Ga₂FeSc₈ (C2/m); r2SCAN meta-GGA; 3d-projected local density of states at the Fermi level per eV per scandium atom: 0.71; 3d-projected local density of states at the Fermi level per eV per iron atom: 0.30; 4s-projected local density of states at the Fermi level per eV per gallium atom: 0.010; 4p-projected local density of states at the Fermi level per eV per gallium atom: 0.14
La5PdGa4 (P4/mmm); r2SCAN meta-GGA; density of states at the Fermi level: 0.45 per eV per atom
ZnPd₆Sb (P4/mmm); r2SCAN meta-GGA; mean interband ε″ (800–2500 nm): 45
TaFr₂I₆ (I4/mmm); r2SCAN+rVV10; magnetic moment at the Ta site: 0.68 μ_B
PuY₂K₃S₆ (C2/m); r2SCAN+rVV10; net magnetization: 0.42 μ_B/atom
KVS3 (P21/m); r2SCAN+rVV10; mean atomic volume: 24.0 Å³/atom
AlZn₃Pd₄Sr₂ (P-4m2); r2SCAN meta-GGA; imaginary part of the interband dielectric function at 0.5 eV: 83; imaginary part of the interband dielectric function at 0.75 eV: 57; imaginary part of the interband dielectric function at 1 eV: 41; imaginary part of the interband dielectric function at 1.25 eV: 26; imaginary part of the interband dielectric function at 1.5 eV: 20; imaginary part of the interband dielectric function at 2 eV: 12
Ru₂MgBa₃O₉ (P-3m1); r2SCAN meta-GGA; band gap pressure coefficient: -7.4 meV/GPa; theoretical band gap volume deformation potential: 1.07 eV; theoretical direct-gap volume deformation potential aV: 0.87 eV; logarithmic derivative of the magnetic moment with respect to volume: 0.40; bulk modulus under hydrostatic loading: 144 GPa
Mo₂AgYO₈ (P-1); r2SCAN shifted to the HSE06 gap; n (λ = 589 nm, E at 13° to b): 2.19; RI at 589 nm (vibration direction 11° from a): 2.36; 589 nm refractive index for polarization 35° off the c-axis: 2.45
SnPt₃Rh₄ (C2/m); r2SCAN meta-GGA; mean atomic volume: 15.0 Å³/atom
MnI₂O₆ (P2₁); r2SCAN meta-GGA; energy above the convex hull: 75 meV per atom; E_coh: 3.26 eV/atom; ρ: 4.84 g cm⁻³; formation energy per atom including spin-orbit coupling: -0.718 eV/atom [measured: MnI2O6 (hexagonal): density 4.934 g/cm³ (single crystal, from lattice constants, X-ray diffraction); MnI2O6 (phase not stated): formation enthalpy -669.44 kJ/mol, or -0.77092 eV/atom]
CoRaF₆ (P-1); r2SCAN+U; abs(m_spin) on Co (SOC): 0.90 μ_B